DFT results

crystal	space group	system	theory	result
AgZn$_{5}$C$_{3}$	P3m1, #156	-	r²SCAN	formation energy per atom 0.75 eV per atom
AgInO(AsO$_{4}$)	P-1, #2	-	r²SCAN+rVV10	ρ 6.15 g/cc; formation energy with respect to competing phases 56 meV atom⁻¹; cohesive energy of the solid 4.13 eV per atom; D(E$_{F}$) 0.10 per eV per atom
CoNi3Be4	Im-3m	double counting: fixed, bands: r2scan, kelvin: 600	r²SCAN+DMFT at 600 K with a fixed double counting, paramagnetic	PM-state E$_{gap}$ (DMFT) 0.0 eV; DMFT mass enhancement 1.19; DMFT electronic specific heat coefficient per formula unit 3.1 mJ/(mol K²); largest long-lived local moment along one axis in paramagnetic DMFT 0.00 μ_B; maximum DMFT instantaneous local moment √⟨m_z²⟩ 1.23 μ_B
Ge$_{2}$Sb$_{4}$Se$_{3}$	R-3m, #166	-	r²SCAN+rVV10	formation energy per atom -0.11 eV per atom